First-principles data

At the HSE06 hybrid DFT level, Ge_Si–Zr_Si in α-quartz SiO2 in #154 (net spin 0 μB at charge 0 and 1 μB at charge -1) (remark: the same atoms are lower as another defect; the pair isn't bound at some charges; one vibration describes it poorly; from an extrapolated curve; such values missed their lab check) shows a Huang Rhys factor (charge -1, from the geometry of charge 0) of 120. At the DD-r2SCAN level, S on O's site in beta-Ga2O3 in C2/m (on the O site with 3 Ga neighbours at a mean 1.91 Å, net spin 0 μB at charge +4 and 1 μB at charge +3, in a metastable form at charge +4) (remark: it has rearranged away from the named sites; the same atoms are lower as another defect; a lower electronic state was found; one charge is never the lowest (negative U); one vibration describes it poorly; such values missed their lab check) shows a Huang Rhys factor (charge +4, from the geometry of charge +3) of 48, an effective phonon energy (charge +4, along the +4/+3 configuration coordinate) of 70 meV and an effective phonon energy (charge +3, along the +4/+3 configuration coordinate) of 31 meV. At the DD-r2SCAN level, Zn_Ga–V_Ga in zincblende GaAs (net spin 0 μB at charge -2 and 1 μB at charge -3) (remark: the same atoms are lower as another defect; the spin is unsure; a lower electronic state was found; the pair isn't bound at some charges; one vibration describes it poorly; such values missed their lab check) shows a Huang Rhys factor (charge -2, from the geometry of charge -3) of 5.1, an effective phonon energy (charge -2, along the -2/-3 configuration coordinate) of 11 meV, a Huang Rhys factor (charge -3, from the geometry of charge -2) of 62 and an effective phonon energy (charge -3, along the -2/-3 configuration coordinate) of 15 meV. According to HISS, P_Si–O_i in beta-Si3N4 (net spin 0 μB at charge +1 and 1 μB at charge 0, in a metastable form at charge +1) (remark: it has rearranged away from the named sites; a lower electronic state was found; the pair isn't bound at some charges; one vibration describes it poorly; such values missed their lab check) has a Huang Rhys factor (charge +1, from the geometry of charge 0) of 21, an effective phonon energy (charge +1, along the +1/0 configuration coordinate) of 93 meV, a Huang Rhys factor (charge 0, from the geometry of charge +1) of 100 and an effective phonon energy (charge 0, along the +1/0 configuration coordinate) of 42 meV. According to DD-r2SCAN, C_O in HfZrO4 in #7 (on the O site with 1 Hf + 2 Zr neighbours at a mean 2.11 Å, net spin 0 μB at charge 0 and 1 μB at charge -1, in a metastable form at charge -1) (remark: one charge is never the lowest (negative U); a lower electronic state was found; one vibration describes it poorly; from an extrapolated curve; such values missed their lab check) has a Huang Rhys factor (charge -1, from the geometry of charge 0) of 89. At the HSE06 hybrid DFT level, Cl_Te in ZnTe in #216 (net spin 1 μB at charge 0 and 0 μB at charge -1) (remark: one charge is never the lowest (negative U); one vibration describes it poorly; such values missed their lab check) shows a Huang Rhys factor (charge 0, from the geometry of charge -1) of 55, an effective phonon energy (charge 0, along the 0/-1 configuration coordinate) of 10 meV, an effective phonon energy (charge -1, along the 0/-1 configuration coordinate) of 20 meV and an emission width at 0 K (hole capture at charge -1) of 0.15 eV. At the r2SCAN meta-GGA level, Ca_Al–H_i in 2H-AlN (net spin 0 μB at charge 0 and 1 μB at charge -1, in a metastable form at charge -1) (remark: one charge is never the lowest (negative U); one vibration describes it poorly; such values missed their lab check) shows a Huang Rhys factor (charge 0, from the geometry of charge -1) of 23, an effective phonon energy (charge 0, along the 0/-1 configuration coordinate) of 157 meV, an effective phonon energy (charge -1, along the 0/-1 configuration coordinate) of 70 meV and an emission width at 0 K (hole capture at charge -1) of 0.92 eV. According to DD-r2SCAN, Zn_Si–O_i in c-Si (net spin 1 μB at charge -1 and 0 μB at charge -2) (remark: the pair isn't bound at some charges; one vibration describes it poorly; such values missed their lab check) has a Huang Rhys factor (charge -1, from the geometry of charge -2) of 15, an effective phonon energy (charge -1, along the -1/-2 configuration coordinate) of 22 meV, a Huang Rhys factor (charge -2, from the geometry of charge -1) of 12, an effective phonon energy (charge -2, along the -1/-2 configuration coordinate) of 25 meV and an emission width at 0 K (hole capture at charge -2) of 0.11 eV. According to r2SCAN meta-GGA, C_O–Sn_Hf in monoclinic HfO2 in #14 (on the O site with 3 Hf neighbours at a mean 2.08 Å, net spin 1 μB at charge +1 and 2 μB at charge 0) (remark: one charge is never the lowest (negative U); the spin is unsure; one vibration describes it poorly; from an extrapolated curve; such values missed their lab check) has a Huang Rhys factor (charge 0, from the geometry of charge +1) of 110. According to r2SCAN meta-GGA, F_N–Ge_Ga in wurtzite GaN (net spin 0 μB at charge +3 and 1 μB at charge +2) (remark: one charge is never the lowest (negative U); the pair isn't bound at some charges; one vibration describes it poorly; from an extrapolated curve; such values missed their lab check) has a Huang Rhys factor (charge +2, from the geometry of charge +3) of 46. At the HSE06 hybrid DFT level, C_O in MgO in #225 (net spin 1 μB at charge +3 and 2 μB at charge +2, in a metastable form at charge +3) (remark: it has rearranged away from the named sites; one charge is never the lowest (negative U); one vibration describes it poorly; such values missed their lab check) shows a Huang Rhys factor (charge +3, from the geometry of charge +2) of 62, an effective phonon energy (charge +3, along the +3/+2 configuration coordinate) of 24 meV, a Huang Rhys factor (charge +2, from the geometry of charge +3) of 75, an effective phonon energy (charge +2, along the +3/+2 configuration coordinate) of 29 meV and an emission width at 0 K (electron capture at charge +3) of 0.58 eV.